{"formula": "rhombohedral Ti₄Pt₄Ge₃Si", "sg": "R3m", "case": "Cu_Pt (site 4 of 4), on 1 of 12 sublattice sites", "xc": "r²SCAN", "remark": "doubtful", "net spin magnetic moment per cell [μ_B]": 1, "largest on-site spin moment [μ_B]": 0.165}
{"formula": "orthorhombic zinc metasilicate (ZnSiO₃)", "sg": "Pnc2", "xc": "HSE", "formation energy [eV per atom]": -2.1, "observed": "ZnSiO3 (phase not stated): formation enthalpy -1260 kJ/mol (298 K)"}
{"formula": "gamma-Nb₄N₃", "case": "Ca_Nb (5-fold site), on 1 of 20 sublattice sites", "xc": "GGA-PBEsol", "energy of substitution [eV]": 0.5}
{"formula": "orthorhombic Zr₃TiSe₄", "sg": "Fdd2", "xc": "GGA-PBEsol", "formation energy [eV per atom]": -1.3}
{"formula": "CaNi4Si6", "sg": "I-42m", "xc": "GGA-PBEsol", "bulk modulus [GPa]": 139}
{"formula": "tetragonal Ta₇W", "sg": "P4̄m2", "xc": "GGA-PBEsol", "average DOS within approximately ±0.4 eV of the Fermi level [states/eV per atom]": 1.061, "mixing energy relative to W and Ta in the Pm3̄n structure [meV per atom]": 6.333}
{"formula": "monoclinic In₂Sb₄Te₉", "sg": "Cm", "case": "atomically thin sheet, 1 monolayer", "xc": "sX-LDA", "remark": "doubtful", "ionisation energy [eV]": 5.5}
{"formula": "trigonal CaZn₂Bi₂", "sg": "P3̄m1", "xc": "PET-OMat-S (machine-learned potential)", "formation energy [eV per atom]": -0.2}
{"formula": "(010) monoclinic InGaPSb surface", "sg": "Cm", "case": "4.2 Å thick film", "xc": "HSE", "calculated band gap Eg [eV]": 2.1}
{"formula": "ferroelectric lithium metaniobate", "sg": "R3c", "case": "Pd_Li, on 1 of 14 sublattice sites", "xc": "r2SCAN+rVV10", "calculated widest gap in the density of states around EF [eV]": 1.035, "calculated energy gap between occupied and unoccupied states [eV]": 0.000, "observed": "undoped LiNbO3 (trigonal, R3c): band gap 4.2 eV (single crystal)"}
{"formula": "(101̄1) trigonal Ru₂IrO₆ surface", "sg": "P3̄m1", "case": "11.2 Å thick film", "xc": "r²SCAN", "workfunction [eV]": 6.0}
{"formula": "cubic Pt₇Cu", "sg": "Fm3̄m", "case": "Al_Cu, on 1 of 4 sublattice sites", "xc": "r2SCAN+SOC", "average DOS within approximately ±0.4 eV of the Fermi level [states/eV per atom]": 1.007}
{"formula": "orthorhombic Cs₃H₂F", "sg": "Immm", "case": "Ba_Cs (site 2 of 2), on 1 of 27 sublattice sites", "xc": "optPBE-vdW", "remark": "doubtful: it includes the strain energy of another functional's geometry", "energy of substitution [eV]": 0.3}
{"formula": "tetragonal Sc₃Zn₂Ga", "sg": "P4/mmm", "xc": "GGA-PBEsol", "formation energy [eV per atom]": -0.5}
{"formula": "Ba2ZnO3", "sg": "C2/c", "case": "Co substituting for Zn, 1 in 4", "xc": "r2SCAN+rVV10", "energy of substitution [eV]": 1.0}
{"formula": "monoclinic Cs₄CdZnPb₂", "sg": "C2/m", "case": "V_Zn×, 32-atom simulation cell, with respect to the elemental phases", "xc": "GGA-PBEsol", "formation energy E_f [eV]": 0.6}
{"formula": "(100) orthorhombic In₃Al₂PAs₄ surface", "sg": "Imm2", "case": "6.2 Å thick film", "xc": "GGA-PBEsol", "surface energy γ [J m-2]": 0.7}
{"formula": "monoclinic Ga₃Al₄N₇", "sg": "C2/m", "xc": "N12-SX", "calculated widest gap in the density of states around EF [eV]": 3.570, "calculated energy gap between occupied and unoccupied states [eV]": 3.570}
{"formula": "Ag3In2GaSe6", "sg": "C2", "case": "neutral In-on-Ag antisite (site 1 of 4), 24-atom cell", "xc": "HSE", "mean radial shift ⟨Δr⟩ of the defect's first neighbours (negative if inward) [Å]": 0.323, "largest atomic shift in the host crystal [Å]": 0.549}
{"formula": "rhombohedral Sn₄GeSi₃", "sg": "R3m", "xc": "GGA-PBEsol", "lattice parameter a [Å]": 4.217, "lattice constant c [Å]": 42.30}
{"formula": "(101̄0) trigonal Y₂ZrN₃ surface", "sg": "P3̄m1", "case": "5.8 Å thick film", "xc": "vdW-DF3-opt2", "average DOS within approximately ±0.2 eV of the Fermi level [states/eV per atom]": 0.316}
{"formula": "hexagonal ZrNi₃Si₂", "sg": "P6/mmm", "case": "Hf_Zr, on 1 of 6 sublattice sites", "xc": "MGGAC", "average DOS within approximately ±0.4 eV of the Fermi level [states/eV per atom]": 0.464, "spin polarization around the Fermi energy [%]": -5.67, "net spin magnetic moment per cell [μ_B]": 10.45, "largest on-site spin moment [μ_B]": 0.402}
{"formula": "(110) tetragonal Ti₅CrRh₄ surface", "sg": "P4/mmm", "case": "8.4 Å thick film", "xc": "GGA-PBEsol", "average DOS within approximately ±0.2 eV of the Fermi level [states/eV per atom]": 1.031, "spin polarization around the Fermi energy [%]": -9.59, "largest on-site spin moment [μ_B]": 2.024}
{"formula": "hexagonal MgAu₆Ag", "sg": "P6̄m2", "case": "V_Au× (site 1 of 2), supercell of 24 atoms", "xc": "HSEsol", "average DOS within approximately ±0.4 eV of the Fermi level [states/eV per atom]": 0.228}
{"formula": "tetragonal Sc₃Ir₂Zn", "sg": "P4/mmm", "xc": "MACE-MPA-0 (machine-learned potential)", "formation energy [eV per atom]": -0.8}
{"formula": "LiNbO2", "sg": "P63/mmc", "case": "Mn substituting for Li, 12.5% Mn", "xc": "r²SCAN", "calculated widest gap in the density of states around EF [eV]": 1.673, "calculated energy gap between occupied and unoccupied states [eV]": 0.000}
{"formula": "rhombohedral Ca₂Pd₆Si", "sg": "R3̄m", "xc": "GGA-PBEsol", "calculated band gap Eg [eV]": 0.0}
{"formula": "LaTiGe3", "sg": "P63/mmc", "case": "neutral La vacancy, 30-atom cell, from the pure elements", "xc": "optB88-vdW", "remark": "doubtful: it includes the strain energy of another functional's geometry", "formation energy E_f [eV]": 4.3}
{"formula": "tetragonal Ag₂MnGeS₄", "sg": "I4̄", "case": "P_S, on 1 of 16 sublattice sites", "xc": "AK13", "net spin magnetic moment per cell [μ_B]": 1, "largest on-site spin moment [μ_B]": 4.435}
{"formula": "monoclinic Pb₄SnSSe₄", "sg": "C2/m", "xc": "r²SCAN", "remark": "doubtful", "harmonic mean of the directional hole effective masses [m_0]": 0.118}
{"formula": "W4PtCuAl10", "sg": "I4/mmm", "case": "Fe substituting for Al (next to 8 Al and 4 W), 10% Fe", "xc": "HSE03", "average DOS within approximately ±0.4 eV of the Fermi level [states/eV per atom]": 0.312, "spin polarization around the Fermi energy [%]": -19.03, "net spin magnetic moment per cell [μ_B]": 5.031, "largest on-site spin moment [μ_B]": 3.397}
{"formula": "tetragonal Cs₂IBr₃F₂", "sg": "I4mm", "xc": "HISS", "remark": "doubtful: it includes the strain energy of another functional's geometry", "alloy formation enthalpy from the P4/mmm parent compounds CsI₂F and CsBr₂F [meV per atom]": -25.35}